First-principles data

We ran r2SCAN on Mg5ZnIn8 in I-4 and found that its L* is 93, its a* (CIELAB colour) is 0.00, its CIELAB b* (+ yellow, − blue) is -1 and its CIELAB chroma is 1.

We ran r2SCAN on intermetallic LaPt2Ga2 in I4/mmm, No. 139 and found that its L* is 76, its a* (CIELAB colour) is 5, its CIELAB b* (+ yellow, − blue) is 10 and its CIELAB chroma is 11.

When Sc4GeTe4 in C2/m, No. 12 is calculated with r2SCAN+rVV10, the L* is 70, the a* (CIELAB colour) is 2, the CIELAB b* (+ yellow, − blue) is 2 and the CIELAB chroma is 3.

We ran r2SCAN on intermetallic Mg2Pt3Al5 in Cmc21, No. 36 and found that its L* is 85, its a* (CIELAB colour) is -1, its CIELAB b* (+ yellow, − blue) is 6 and its CIELAB chroma is 7.